Calculated properties

Crystal, System, Theory, Remark, Result
InGaZnO4 quenched into the amorphous state at 3 K ps⁻¹, "Ga atom (bonded to 5 O at 1.80 to 2.19 Å), no defects, quench #7", r2SCAN with semicore states, such values missed their lab check; a learned potential made the glass, ⁷¹Ga NMR quadrupolar coupling parameter C_Q 20.8 MHz
amorphous indium gallium zinc oxide with an atomic ratio of In:Ga:Zn = 1:3:2, "Ga atom (bonded to 4 O; 2.37 Å from the defect) at an O vacancy holding one H (charge -1; as H on metal; the missing O was bonded to 1 In, 1 Ga and 2 Zn; nearest metals Zn at 1.4 Å, Ga at 1.6 Å, Zn at 2.3 Å, In at 2.4 Å and Ga at 3.4 Å)", HSE06 on r2SCAN geometries, "such values missed their lab check; a learned potential made the glass; it may ionize in a larger cell; metals trap two of the electrons, and in HSE06 such forms are almost never as stable as charge +1", ⁷¹Ga NMR quadrupolar coupling parameter C_Q -26.3 MHz
amorphous In-Ga-Zn oxide (In:Ga:Zn = 1:3:6), "Ga atom (bonded to 4 O; 3.65 Å from the defect) at interstitial H (charge -1; as a hydroxyl; nearest metals Ga at 2.4 Å, Zn at 2.6 Å, In at 2.7 Å, In at 2.7 Å and Zn at 3.0 Å)", r2SCAN, "such values missed their lab check; a learned potential made the glass; metals trap two of the electrons, and in HSE06 such forms are almost never as stable as charge +1", ⁷¹Ga NMR quadrupolar coupling parameter C_Q 23.1 MHz; quadrupole asymmetry parameter η 0.46
amorphous In-Ga-Zn oxide (In:Ga:Zn = 1:2:1), "Ga atom (bonded to 5 O; 2.75 Å from the defect) at interstitial H (charge -1; as H on metal; nearest metals Ga at 1.6 Å, Zn at 2.1 Å, Ga at 2.7 Å, Ga at 3.1 Å and Ga at 3.2 Å)", r2SCAN, such values missed their lab check; a learned potential made the glass; usually not the lowest form at this charge; includes a lasting rearrangement of the glass, ⁷¹Ga NMR quadrupolar coupling parameter C_Q -15.7 MHz; quadrupole asymmetry parameter η 0.74
amorphous Ga2O3 (a-Ga2O3), "Ga atom (neighbours O at 1.80, 1.86, 1.87 and 1.87 Å; nearest metal Ga at 2.99 Å; 2.43 Å from the defect) at interstitial H (charge +1; as a hydroxyl; nearest metals Ga at 2.4 Å, Ga at 2.4 Å, Ga at 2.7 Å, Ga at 2.7 Å and Ga at 2.7 Å)", r2SCAN, such values missed their lab check; a learned potential made the glass, ⁷¹Ga NMR quadrupolar coupling parameter C_Q 13.2 MHz; quadrupole asymmetry parameter η 0.44
a-In-Ga-O (cation ratio In:Ga = 3:1), "Ga atom (bonded to 4 O; 3.79 Å from the defect) at an O vacancy holding one H (charge +1; as H on metal; the missing O was bonded to 3 In and 1 Ga; nearest metals In at 2.1 Å, In at 2.4 Å, In at 2.5 Å, Ga at 3.2 Å and Ga at 3.4 Å)", r2SCAN, such values missed their lab check; a learned potential made the glass; includes a lasting rearrangement of the glass, ⁷¹Ga NMR quadrupolar coupling parameter C_Q -9.5 MHz; quadrupole asymmetry parameter η 0.30
a-In-Ga-O (cation ratio In:Ga = 1:2), "Ga atom (bonded to 4 O; 3.15 Å from the defect) at interstitial H (charge -1; as H on metal; nearest metals Ga at 1.5 Å, In at 3.0 Å, In at 3.0 Å, Ga at 3.1 Å and Ga at 3.2 Å)", HSE06 on r2SCAN geometries, such values missed their lab check; a learned potential made the glass; usually not the lowest form at this charge, ⁷¹Ga NMR quadrupolar coupling parameter C_Q -11.2 MHz
amorphous indium gallium zinc oxide with an atomic ratio of In:Ga:Zn = 4:2:3, "Ga atom (bonded to 4 O; 3.82 Å from the defect) at interstitial H (charge -1; as H on metal; nearest metals In at 1.9 Å, In at 1.9 Å, Ga at 2.8 Å, Ga at 2.9 Å and In at 3.2 Å)", r2SCAN, such values missed their lab check; a learned potential made the glass; usually not the lowest form at this charge, ⁷¹Ga NMR quadrupolar coupling parameter C_Q -12.5 MHz; quadrupole asymmetry parameter η 0.49